## zirconium disulfide, ultrathin sheet, +2% uniaxial strain along the shortest lattice vector
PBE results
calculated smallest valence-to-conduction band gap at the same k-point: 1.565 eV

## normal spinel magnesium orthotitanate, with the lattice vectors of Fe2TiO4
HSE06 results
calculated smallest valence-to-conduction band gap at the same k-point: 6.323 eV

## germanium selenide, ultrathin sheet
PBE+D3 results
calculated smallest valence-to-conduction band gap at the same k-point: 2.542 eV

## HfZr3O8 in P-4m2, -2.4% uniaxial strain along [001]
PBEsol results
calculated smallest valence-to-conduction band gap at the same k-point: 3.878 eV

## cubic cesium bromide in Pm-3m, with the lattice vectors of TlBr
PBEsol results
calculated smallest valence-to-conduction band gap at the same k-point: 4.140 eV
experiment: unstrained CsBr (CsCl type, Pm-3m): band gap = 7.3 eV (mostly low-temperature values)

## orthorhombic BiPb2TaO6 in Pmm2
HSEsol results
calculated smallest valence-to-conduction band gap at the same k-point: 2.523 eV

## monoclinic InGaO3 in Cm
PBE0@PBE results
calculated smallest valence-to-conduction band gap at the same k-point: 3.627 eV
experiment: InGaO3 (β-Ga2O3 type, C2/m): band gap = 3.3 eV (approximate)

## ZnInAlO4 in Imma, -3% uniaxial strain along [010]
r2SCAN results
calculated smallest valence-to-conduction band gap at the same k-point: 2.934 eV

## MgCd2Se3 in Cmc21
r2SCAN results
calculated smallest valence-to-conduction band gap at the same k-point: 1.751 eV

## monoclinic CuGaW2O8 in P2, +2.25% shear, axes [001] and [010]
HSE06 results
calculated smallest valence-to-conduction band gap at the same k-point: 1.365 eV

## Li2TiSiO5 in P4/nmm, -0.75% biaxial strain in the (001) plane
r2SCAN results
calculated smallest valence-to-conduction band gap at the same k-point: 4.173 eV

## WMo3S5Se3 in Pm, +3% uniaxial strain along [010]
HSE06@PBE results
calculated smallest valence-to-conduction band gap at the same k-point: 1.793 eV

## gallium(II) sulfide, ultrathin sheet
HSEsol results
calculated smallest valence-to-conduction band gap at the same k-point: 3.602 eV

## hexagonal InAlO3 in P6_3/mmc, external pressure of 3 GPa
HSE06@PBE results
calculated smallest valence-to-conduction band gap at the same k-point: 4.204 eV

## orthorhombic Cd2HgS2Se in Imm2
HSE06@PBE results
calculated smallest valence-to-conduction band gap at the same k-point: 1.133 eV

## hexagonal MoSeTe in P-6m2, (0001) in-plane biaxial strain of +1%
HSE06 results
calculated smallest valence-to-conduction band gap at the same k-point: 0.937 eV